DFT-r2SCAN run on VGe2 in P6222 finished: wavenumber of the lowest-lying optical phonon at the Brillouin zone centre (negative if imaginary) = 111.0 cm⁻¹
DFT-PBEsol run on MgGeF6 in Fm-3m, no. 225, keeping the MgTiF6 lattice finished: wavenumber of the lowest-lying optical phonon at the Brillouin zone centre (negative if imaginary) = 44.89 cm⁻¹, mean clamped-ion dielectric constant = 1.948, mean long-wavelength refractive index = 1.396, birefringence (n_e − n_o) = 0.000
PET-OMat-S (machine-learned potential) run on LaPtSn2Si in I4mm, no. 107 finished: wavenumber of the lowest-lying optical phonon at the Brillouin zone centre (negative if imaginary) = 67.35 cm⁻¹
r2SCAN+D3(BJ)-ATM run on RbPtO6Br in P312, no. 149, keeping the RbPtO6I lattice finished: wavenumber of the lowest-lying optical phonon at the Brillouin zone centre (negative if imaginary) = 65.20 cm⁻¹, mean clamped-ion dielectric constant = 4.998, mean long-wavelength refractive index = 2.236
PET-MAD-S 1.6 (machine-learned potential) run on Al5As4Sb in I-4m2, no. 119 finished: wavenumber of the lowest-lying optical phonon at the Brillouin zone centre (negative if imaginary) = 63.09 cm⁻¹
HSEsol run on Li3Pb in Fm-3m, no. 225, P = 3 GPa finished: wavenumber of the lowest-lying optical phonon at the Brillouin zone centre (negative if imaginary) = 232.2 cm⁻¹
SevenNet-0 (machine-learned potential) run on Ba2ScTaO6 in P4/mmm, no. 123 finished: wavenumber of the lowest-lying optical phonon at the Brillouin zone centre (negative if imaginary) = 28.32 cm⁻¹
SevenNet-l3i5 (machine-learned potential) run on WCo4Al3 in I4/mmm, no. 139 finished: wavenumber of the lowest-lying optical phonon at the Brillouin zone centre (negative if imaginary) = 69.79 cm⁻¹
DFT-r2SCAN run on Al3GaS3Se3 in R3, no. 146 finished: wavenumber of the lowest-lying optical phonon at the Brillouin zone centre (negative if imaginary) = 106.9 cm⁻¹, mean clamped-ion dielectric constant = 8.086, mean long-wavelength refractive index = 2.844
DFT-HSE06 run on C54 TiGe2 in Fddd, +2% biaxial strain in the (100) plane finished: wavenumber of the lowest-lying optical phonon at the Brillouin zone centre (negative if imaginary) = 96.64 cm⁻¹
DFT-PBEsol run on BeZn4SeTe4 in Imm2, no. 44, (100) in-plane biaxial strain of +1% finished: wavenumber of the lowest-lying optical phonon at the Brillouin zone centre (negative if imaginary) = 44.21 cm⁻¹
DFT-HSE06 run on LaAlSeS in Pm, no. 6, (001) in-plane biaxial strain of +1.6% finished: wavenumber of the lowest-lying optical phonon at the Brillouin zone centre (negative if imaginary) = 118.9 cm⁻¹